HSE06 run on trigonal ordered CrSe0.5S1.5 in P3m1, #156 finished: computed band-gap energy = 0.6 eV
HSE06 run on tetragonal Pa-In-Bi compound PaInBi2 in P4/mmm, #123 finished: computed band-gap energy = 0.0 eV
r2SCAN run on Rb5Hg3F12 in P-62m finished: computed band-gap energy = 0.0 eV
HSE06 run on orthorhombic strontium gallium oxide Sr6Ga3O in Cmc21, #36 finished: computed band-gap energy = 0.0 eV